Simulation summary

| compound | system | functional | remark | result |
|---|---|---|---|---|
| an adlayer of CH on Al/Cu-terminated η2-CuAl(001) (axes b < c < a) | 1.23 nm² cell | rev-vdW-DF2 | not checked against measurements; the surface itself rearranges; at best metastable in rev-vdW-DF2; lies above a mixture of thinner and denser layers in rev-vdW-DF2 | average formation energy per adsorbate at a coverage of 10.6 nm⁻², relative to gas-phase CH4 and H2 1.93 eV |
| CN adsorbed on the θ-phase CuAl2 (101) surface, Al/Cu-terminated | cell cross-section 1.41 nm^2 | RPBE//rev-vdW-DF2 | not checked against measurements; the surface itself rearranges | average formation energy per adsorbate at a coverage of 4.3 nm⁻², relative to gas-phase CH4, NH3 and H2 2.77 eV |
| layer of H atoms on the Al-terminated (110) facet of D0₂₃-type ZrAl3 | cell cross-section 1.47 nm^2 | RPBE//rev-vdW-DF2 | not checked against measurements | E_f per adsorbate at 0.7 nm⁻² (average, referenced to H2(g)) -0.18 eV; E_f per adsorbate at 4.1 nm⁻² (average, referenced to H2(g)) -0.14 eV; E_f per adsorbate at 6.1 nm⁻² (average, referenced to H2(g)) -0.12 eV; E_f per adsorbate at 8.2 nm⁻² (average, referenced to H2(g)) -0.09 eV; E_f per adsorbate at 12.2 nm⁻² (average, referenced to H2(g)) 0.00 eV; E_f per adsorbate at 20.4 nm⁻² (average, referenced to H2(g)) 0.06 eV |
| adlayer of PtCp on Pt(111) | cell cross-section 1.69 nm^2 | optB88-vdW//rev-vdW-DF2 | not checked against measurements | mean formation energy per adsorbate at 5.3 per nm², against Pt(s), CH4(g) and H2(g) 5.84 eV |
| adsorbed layer of C2H5 on Al-terminated NiAl(100) | cell cross-section 1.0 nm^2 | rev-vdW-DF2 | not checked against measurements | average formation energy per adsorbate at a coverage of 1.0 nm⁻², relative to gas-phase CH4 and H2 0.42 eV; average formation energy per adsorbate at a coverage of 3.0 nm⁻², relative to gas-phase CH4 and H2 0.44 eV; average formation energy per adsorbate at a coverage of 4.0 nm⁻², relative to gas-phase CH4 and H2 0.45 eV; average formation energy per adsorbate at a coverage of 5.0 nm⁻², relative to gas-phase CH4 and H2 0.51 eV; average formation energy per adsorbate at a coverage of 6.0 nm⁻², relative to gas-phase CH4 and H2 0.61 eV; average formation energy per adsorbate at a coverage of 7.0 nm⁻², relative to gas-phase CH4 and H2 0.75 eV |
| adsorbed Al(CH3) on the (100) surface of rhodium | cell cross-section 1.16 nm^2 | RPBE//rev-vdW-DF2 | not checked against measurements; lies above a mixture of thinner and denser layers in rev-vdW-DF2 | mean formation energy per adsorbate at 3.4 per nm², against Al(s), CH4(g) and H2(g) -1.35 eV; mean formation energy per adsorbate at 5.2 per nm², against Al(s), CH4(g) and H2(g) -1.35 eV |
| surface-bound NH2 on the mixed Al/Ru-terminated (110) plane of RuAl | cell cross-section 1.01 nm^2 | r2SCAN+rVV10//rev-vdW-DF2 | not checked against measurements; lies above a mixture of thinner and denser layers in rev-vdW-DF2; the slab's lower magnetic state isn't used | average formation energy per adsorbate at a coverage of 12.8 nm⁻², relative to gas-phase NH3 and H2 -0.25 eV |
| adlayer of HfCp on Hf/N-terminated HfN(100) | cell cross-section 1.54 nm^2 | optB88-vdW//rev-vdW-DF2 | not checked against measurements | mean formation energy per adsorbate at 0.6 per nm², against Hf(s), CH4(g) and H2(g) 5.04 eV; mean formation energy per adsorbate at 2.6 per nm², against Hf(s), CH4(g) and H2(g) 3.81 eV; mean formation energy per adsorbate at 3.9 per nm², against Hf(s), CH4(g) and H2(g) 4.07 eV; mean formation energy per adsorbate at 4.5 per nm², against Hf(s), CH4(g) and H2(g) 4.29 eV; mean formation energy per adsorbate at 5.2 per nm², against Hf(s), CH4(g) and H2(g) 4.63 eV |